First-principles data

zincblende gallium monoarsenide (F-43m), gallium–vacancy complex (Ga<sub>As</sub>–V<sub>As</sub>), charge +2, spin 1/2, about Cs symmetry, nucleus: Ga with 3 As at 2.43 to 2.47 Å and 1 Ga at 2.46 Å, 2.46 Å from the atom with the most spin, mean of 2 alike / DD-PBE0 on HSE06 geometries (remark: probably depends on the cell's size) / local spin population from Voronoi analysis 0.115 electrons
amorphous In-Ga-Zn-O (In:Ga:Zn = 2:3:1), O atom (bonded to 1 In and 2 Ga; 2.71 Å from the defect) at interstitial H (charge +1; as a hydroxyl; nearest metals Ga at 2.4 Å, Ga at 2.5 Å, Ga at 2.9 Å, Ga at 2.9 Å and In at 3.4 Å) / r2SCAN (remark: not checked against measurements; a learned potential made the glass; without the cell's charged background, about 0.2 eV higher per unit of positive charge; with the core hole its sign may differ) / initial-state O 1s binding energy relative to the average for oxygen in the defect-free film 0.11 eV / O 1s binding energy shift in the initial-state approximation, relative to the same atom without the defect 0.21 eV
amorphous In-Ga-Zn-O (In:Ga:Zn = 5:1:3), In atom (neighbours O at 2.04, 2.09, 2.10, 2.15 and 2.15 Å; nearest metal In at 3.08 Å; 2.69 Å from the defect) at an O vacancy with one H 2.3 Å away (charge 0; as H on metal; the missing O was bonded to 3 In and 1 Zn; the metals nearest to the vacant site are In at 1.9 Å, In at 2.0 Å, In at 2.7 Å, Zn at 2.7 Å and In at 3.4 Å) / LAK on r2SCAN geometries (remark: not checked against measurements; a learned potential made the glass; the structure isn't a minimum in HSE06; the isotropic part lacks core polarization; this form is never the stable one in HSE06) / isotropic hyperfine interaction with the indium-115 nucleus -38.9 MHz / smallest-magnitude principal value of the ¹¹⁵In hyperfine tensor -35.5 MHz / second-strongest principal hyperfine coupling to the indium-115 nucleus -39.8 MHz / largest-magnitude principal value of the ¹¹⁵In hyperfine tensor -41.3 MHz
a rearranged form of fluorinated wurtzite ZnO(10-10), with F, after adsorbing 1.5 HF per nm², 1.34 nm² cell / r2SCAN+rVV10 (remark: a rebuilt layer, which a real surface needn't reach; from a provisional projection) / initial mean ICOHP of the O–Zn back bonds that survive modification, for surface O that ends up lifted and bonded to 2 added H -1.83 eV / avg. intact O-Zn back-bond ICOHP (after modification, lifted surface O bonded to 2 added H) -1.15 eV
W-site In in amorphous Ta<sub>40</sub>W<sub>35</sub>Si<sub>25</sub>, average over sites / PBEsol on r2SCAN geometries (remark: not checked against measurements; a learned potential made the glass; only 1 site gave a value; sites were chosen for an easy hop of the host's atom) / binding energy of the solute–V_W pair at neighbouring sites (positive = bound) 0.09 eV / migration energy for exchange with a neighbouring W vacancy 1.04 eV / ΔQ relative to W self-diffusion (ΔE<sub>m</sub> − E<sub>b</sub>, vacancy mechanism, E<sub>b</sub> > 0 for attraction) -1.79 eV
isolated Co adatom on Ru(0001) with 25% Zn in the top layer / r2SCAN+rVV10 (remark: this method missed its lab check on metal adatoms; the slab's magnetism may be an artefact; the added element's arrangement is assumed) / E<sub>ad</sub>, free-atom reference (negative for exothermic adsorption) -3.946 eV
hydroxylated α-cristobalite SiO<sub>2</sub>(101) (single silanols, 4.9 OH/nm²), band of the O-H stretch of weakly hydrogen-bonded OH bonded to Si (the lower in wavenumber of 2 such; one mode per cell) at the reacting site before the step O-Hf(C5H5)2Cl* + H2O → O-Hf(C5H5)2(OH)* + HCl (earlier: HfCp2Cl2 binds at O-H and loses Cl as HCl), 1.6 nm² supercell / PBEsol / mean bond distance of the stretching bonds 0.982 Å
amorphous In-Ga-Zn-O (In:Ga:Zn = 2:1:1), O atom (neighbours In at 2.10 Å (which has 5 O), In at 2.12 Å (5 O), In at 2.25 Å (6 O), In at 2.41 Å (6 O)), pristine, quenched model 5, 1 eV broadening, energies calibrated against the measured ZnO peak / LAK with a full core hole on r2SCAN geometries (remark: such values missed their lab check; a learned potential made the glass) / O K-edge absorption threshold (taken at a cross-section of 0.25 Mb) 531.74 eV / centroid energy of the O K-edge absorption spectrum between 528 and 548 eV 537.91 eV / O K-edge NEXAFS peak position (1st of 2) 533.7 eV / O K-edge absorption peak energy (2nd of 2 peaks) 538.6 eV
reaction Ni(CO)* → Ni* + CO* on Ni/Si-terminated NiSi(010) (axes b < a < c) / RPBE//rev-vdW-DF2 (remark: this method puts whole depositions too far uphill) / Δ<sub>r</sub>E for separately adsorbed species 0.49 eV
H-transfer step from adsorbed CH<sub>2</sub>CNHCH<sub>2</sub> to the Ni(111) surface, CH<sub>2</sub>CNHCH<sub>2</sub>* → CH<sub>2</sub>CNHCH* + H* / optB88-vdW//rev-vdW-DF2 (remark: not checked against measurements) / Δ<sub>r</sub>E for separately adsorbed species 0.00 eV
surface-hydroxylated anatase TiO<sub>2</sub>(001) (4.7 OH_t/nm²), N atom (in C4H12NSi; bonded to 2 C and Si) of the adsorbed product of the step O-H* + SiH2(NEt2)2 → O-SiH2(NEt2)* + HNEt2, 0.78 nm⁻² coverage / HSE06 ΔSCF on r2SCAN+rVV10 geometries (remark: its lab check passed, but had no case like this; the real surface's full reconstruction is left out; the product may have lower forms) / N 1s core ionization energy (relative to the vacuum level of the surface with no adsorbate, calibrated using one experimental peak) 403.40 eV
polar o-phase (Pca21) ZrO<sub>2</sub> (101) film with 5 layers of metal ions and vacuum on both sides, polar axis: c, adsorbates: none / r2SCAN+rVV10 (remark: not checked against measurements; it may have no barrier to the lower form; only metastable; the k-mesh can miss a band edge) / electron affinity χ of the positively poled surface, referenced to the bulk conduction band minimum 1.40 eV / χ (bulk CBM, P⁻ surface) 2.80 eV
initially bare Rh(100), after adsorbing 7.0 I per nm², reaction 1/2 I2(g) → I(surface), 1.15 nm² cell / rev-vdW-DF2//r2SCAN+rVV10 (remark: r2SCAN+rVV10 missed its lab check; r2SCAN+rVV10's magnetism here may be an artefact) / mean differential reaction energy over the range from zero to this coverage -2.08 eV / interval-averaged reaction energy (coverage from 3.5/nm² to the current coverage) -1.51 eV
clean (1-102) facet of α-phase Al<sub>2</sub>O<sub>3</sub>, ordered monolayer of the phosphonic acid C12H27O3P (R-PO(OH)2 → RPO3H* + H*, R = dodecyl, H* on a surface anion), 2.74 × 10¹⁴ molecules/cm², 2 per cell / rev-vdW-DF2 (remark: this kind of calculation missed its lab check; protons moved, so the layer isn't quite the equation's product) / monolayer thickness d between the uppermost atoms of the uncoated substrate and of the molecules, neglecting H 10.4 Å
In-Zn-O in the amorphous phase (In:Zn at. ratio 1:2), O atom (bonded to 2 In and 1 Zn; to 3 In and 1 Zn without the defect; 3.14 Å from the defect) at an O vacancy holding one H (charge -1; as H on metal; the missing O was bonded to 3 Zn; nearest metals Zn at 1.7 Å, Zn at 1.7 Å, Zn at 2.8 Å, Zn at 3.1 Å and In at 3.1 Å) / r2SCAN (remark: not checked against measurements; a learned potential made the glass; it may ionize in a larger cell; metals trap two of the electrons, and in HSE06 such forms are almost never as stable as charge +1; includes a lasting rearrangement of the glass; without the cell's charged background, about 0.2 eV higher per unit of positive charge; with the core hole its sign may differ) / initial-state O 1s binding energy relative to the average for oxygen in the defect-free film -0.71 eV / O 1s binding energy shift in the initial-state approximation, relative to the same atom without the defect -0.29 eV
monoclinic hafnium dioxide (P2<sub>1</sub>/c), carbon–tin complex (C<sub>O</sub>–Sn<sub>Hf</sub>), 4-fold Hf-coordinated O site, mean distance 2.20 Å, total magnetic moment 1 μB for q = -1 and 0 μB for q = -2 / DD-r2SCAN (remark: one charge is never the lowest (negative U); the host also self-traps holes; such values missed their lab check) / vertical luminescence energy for valence-band hole capture, initial defect charge -2 2.56 eV / vertical photoionization energy for hole emission from charge state -1 4.59 eV